Simulation summary

DFT-r2SCAN predicts that monoclinic CdPbO$_{2}$ (P2$_{1}$/m) has an electron effective mass of 0.38 electron masses.
DFT-PBEsol gives a freestanding sheet of SnSSe (+2.4% uniaxial strain along a shortest lattice vector, other dimensions held) an electron effective mass of 0.34 electron masses.
PBE+D3 predicts that MgCdZn2Te4 (Pm) (-2.25% biaxial strain in the (001) plane) has an electron effective mass of 0.11 electron masses.
PW91 gives MoSeTe (R3m) (+1.5% shear strain between [1-100] and [0001]) (remark: doubtful) an electron effective mass of 0.54 electron masses.
GLLB-SC gives a sheet of ScGeBiSe4 an electron effective mass of 0.28 electron masses.
DFT-PBE gives PbSiC2 (P-4m2) (remark: doubtful) an electron effective mass of 0.16 electron masses.
PBE+D4 predicts that KBiO2 (R-3m) has an electron effective mass of 0.34 electron masses.
DFT-PBE gives CdIn2Se4 (Fd-3m) (on the lattice of CdIn2S4) an electron effective mass of 0.07 electron masses. Experiment gives unstrained CdIn2Se4 (α, P-42m) an electron mass of 0.15 m_e (300 K, thermoelectric power).
GLLB-SC predicts that monoclinic ordered Hf$_{0.25}$Ti$_{0.75}$O$_{2}$ (C2/m) (remark: doubtful) has an electron effective mass of 1.24 electron masses.
DFT-PBE predicts that rhombohedral ordered In$_{0.5}$Al$_{1.5}$O$_{3}$ (R3) (+1.5% biaxial strain in the (10-10) plane) has an electron effective mass of 0.34 electron masses.
PBEsol+U gives tetragonal AgInCr$_{2}$O$_{8}$ (I-4) (remark: doubtful) an electron effective mass of 0.93 electron masses.
DFT-r2SCAN gives trigonal HfGeO$_{4}$ (P321) (at 0.5 GPa) an electron effective mass of 0.62 electron masses.
DFT-PBE predicts that tetragonal Ge$_{2}$HfZrO$_{6}$ (P4/mmm) (remark: doubtful) has an electron effective mass of 0.28 electron masses.
DFT-PBE gives monoclinic SrPbZrSnO$_{6}$ (Pm) (on the lattice of SrPbZrTiO6) an electron effective mass of 0.53 electron masses.
DFT-PBEsol predicts that orthorhombic ZnIn$_{2}$Se$_{4}$ (Aem2) has an electron effective mass of 0.09 electron masses.
DFT (LDA) predicts that Li2BiNbO6 (R3) (+1.5% uniaxial strain along [0001], other dimensions held) has an electron effective mass of 0.76 electron masses.